DFT results

We ran RPBE//rev-vdW-DF2 on the reaction Rh(EtCp)(chd)* + O* → Rh(cyclo[C(CHCH3)CHCHCHCH])(chd)* + OH* on Rh(111) precovered with 7.6 O per nm² (1.57 nm² cell, chd: 1,3-cyclohexadiene) (remark: the layer has a lower arrangement that the search missed; the layer rearranges into a lower form than its reference; the search may have missed a lower arrangement of the layer; it binds differently on the clean surface; the clean surface's cell may differ in width) and found that its coverage-induced shift of the transition-state energy from its clean-surface value, both relative to the gas phase is 0.29 eV.